DFT results

amorphous-phase InGaZnO4, O atom (neighbours Zn at 2.09 Å (which has 3 O), In at 2.10 Å (6 O), In at 2.25 Å (5 O), In at 2.33 Å (6 O); 2.57 Å from the defect) at an O vacancy (charge 0; the missing O was bonded to 1 In, 1 Ga and 2 Zn; nearest metals Zn at 1.5 Å, Ga at 2.0 Å, Zn at 2.3 Å, In at 2.9 Å and Ga at 3.3 Å)
functional: r2SCAN meta-GGA
remark: not checked against measurements; a learned potential made the glass; with the core hole its sign may differ
initial-state chemical shift of the O 1s binding energy from its mean in the defect-free film: 0.30 eV
initial-state ΔBE(O 1s) vs. the same atom without the defect: 0.58 eV